Task: estimate the r2SCAN+rVV10 + harmonic transition-state theory on rescaled r2SCAN geometries and vibrations result for O_i migration in titanium aluminide (space group P4/mmm) (fast-diffusion direction, little anisotropy, 1 bar O2 atmosphere, dilute-limit model excluding compound formation) (remark: not checked against measurements; run without spin, though r2SCAN would give the crystal moments; a lower path may have been missed; reaching this path from the most stable site may cost more; beyond the dilute limit, so only a formal value).
Answer: log10 permeability in atoms/(m·s) at 100 °C 50.9, log10 permeability in atoms/(m·s) at 400 °C 36.3 and log10 permeability in atoms/(m·s) at 800 °C 29.6

Q: What does r2SCAN + harmonic transition-state theory give for F_i migration in hafnium nitride (space group Fm-3m) (P_HF = P_H2 = 1 bar, hypothetical dilute solution with compound formation suppressed) (remark: not checked against measurements)?
A: The log10 permeability in atoms/(m·s) at 100 °C is -45.9, the log10 permeability in atoms/(m·s) at 400 °C is -17.6 and the log10 permeability in atoms/(m·s) at 800 °C is -4.4.

Task: estimate the PBEsol + harmonic transition-state theory on rescaled r2SCAN geometries and vibrations result for B_i migration in titanium carbide (space group Fm-3m) (P_B2H6 = P_H2 = 1 bar, hypothetical dilute solution with compound formation suppressed) (remark: not checked against measurements).
Answer: log10 permeability in atoms/(m·s) at 100 °C -15.1, log10 permeability in atoms/(m·s) at 400 °C 3.9 and log10 permeability in atoms/(m·s) at 800 °C 12.8

Q: What does PBEsol + harmonic transition-state theory on rescaled r2SCAN geometries and vibrations give for S_i migration in iridium (space group Fm-3m) (p(S2) = 1 bar, dilute-solution approximation, compound formation neglected) (remark: not checked against measurements; the small cell strains the interstitial, raising its energy; the small cell strains the saddle, raising its energy)?
A: The log10 permeability in atoms/(m·s) at 100 °C is -67.2, the log10 permeability in atoms/(m·s) at 400 °C is -29.6 and the log10 permeability in atoms/(m·s) at 800 °C is -12.1.

Task: estimate the RPBE + harmonic transition-state theory on rescaled r2SCAN geometries and vibrations result for F_i migration in silver (space group Fm-3m) (P_HF = P_H2 = 1 bar, hypothetical dilute solution with compound formation suppressed) (remark: not checked against measurements).
Answer: log10 permeability in atoms/(m·s) at 100 °C -9.3, log10 permeability in atoms/(m·s) at 400 °C 2.9 and log10 permeability in atoms/(m·s) at 800 °C 8.6

Q: What does r2SCAN+rVV10 + harmonic transition-state theory on rescaled r2SCAN geometries and vibrations give for O_i migration in ruthenium aluminide (space group Pm-3m) (P_H2O = P_H2 = 1 bar, hypothetical dilute solution with compound formation suppressed) (remark: not checked against measurements)?
A: The log10 permeability in atoms/(m·s) at 100 °C is -19.9, the log10 permeability in atoms/(m·s) at 400 °C is -1.8 and the log10 permeability in atoms/(m·s) at 800 °C is 6.7.

Q: What does RPBE + harmonic transition-state theory on rescaled r2SCAN geometries and vibrations give for Ar_i migration in rhodium (space group Fm-3m) (p(Ar) = 1 bar, dilute-solution approximation, compound formation neglected) (remark: not checked against measurements; the small cell strains the interstitial, raising its energy; the small cell strains the saddle, raising its energy)?
A: The log10 permeability in atoms/(m·s) at 100 °C is -158.1, the log10 permeability in atoms/(m·s) at 400 °C is -80.8 and the log10 permeability in atoms/(m·s) at 800 °C is -44.9.

Q: What does PBEsol + harmonic transition-state theory on rescaled r2SCAN geometries and vibrations give for Cl_i migration in titanium disilicide (space group Fddd) (in its equilibrium configuration Cl kicks out a host Si and occupies its site, along the fastest diffusion direction [001] (a shortest, c longest), HCl and H2 partial pressures of 1 bar each, assuming a dilute solution and no compound formation) (remark: not checked against measurements)?
A: The log10 permeability in atoms/(m·s) at 100 °C is -56.8, the log10 permeability in atoms/(m·s) at 400 °C is -24.1 and the log10 permeability in atoms/(m·s) at 800 °C is -8.9.

Task: estimate the r2SCAN+rVV10 + harmonic transition-state theory on rescaled r2SCAN geometries and vibrations result for O migration by the interstitial mechanism in Mo3Al (space group Pm-3n) (under 1 bar each of H2O and H2, as if the solution stayed dilute and no compound formed) (remark: not checked against measurements).
Answer: log10 permeability in atoms/(m·s) at 100 °C -15.2, log10 permeability in atoms/(m·s) at 400 °C 0.8 and log10 permeability in atoms/(m·s) at 800 °C 8.4

Task: estimate the PBEsol + harmonic transition-state theory on rescaled r2SCAN geometries and vibrations result for F_i migration in niobium trialuminide (space group I4/mmm) (in the (001) plane, along the fastest direction, HF and H2 at 1 bar each, hypothetical dilute solid solution with no compound phases) (remark: not checked against measurements; a lower path may have been missed; the barrier differs much at the rougher settings that chose the path).
Answer: log10 permeability in atoms/(m·s) at 100 °C -17.1, log10 permeability in atoms/(m·s) at 400 °C -1.5 and log10 permeability in atoms/(m·s) at 800 °C 5.8

Task: estimate the r2SCAN + harmonic transition-state theory result for P_i migration in nickel monoaluminide (space group Pm-3m) (P_PH3 = P_H2 = 1 bar, hypothetical dilute solution with compound formation suppressed) (remark: not checked against measurements).
Answer: log10 permeability in atoms/(m·s) at 100 °C -36.3, log10 permeability in atoms/(m·s) at 400 °C -9.8 and log10 permeability in atoms/(m·s) at 800 °C 2.5

Task: estimate the r2SCAN + harmonic transition-state theory result for Cl migration by the interstitial mechanism in OsAl (space group Pm-3m) (under 1 bar of Cl2, as if the solution stayed dilute and no compound formed) (remark: not checked against measurements; the small cell strains the saddle, raising its energy; the barrier differs much at the rougher settings that chose the path).
Answer: log10 permeability in atoms/(m·s) at 100 °C -77.7, log10 permeability in atoms/(m·s) at 400 °C -35.2 and log10 permeability in atoms/(m·s) at 800 °C -15.4